DFT results

MgO₂Zn (Pmc2₁, no. 26), Re_{Mg}, atomically ordered alloy / DD-RSH-CAM / distance from the Re atom to its nearest neighbour, O (charge +4) 1.76 Å / displacement of the Re atom from the lattice site (charge +4) 0.26 Å / distance from the Re atom to its nearest neighbour, O (charge +3) 1.83 Å / displacement of the Re atom from the lattice site (charge +3) 0.30 Å / distance from the Re atom to its nearest neighbour, O (charge +2) 1.84 Å / displacement of the Re atom from the lattice site (charge +2) 0.37 Å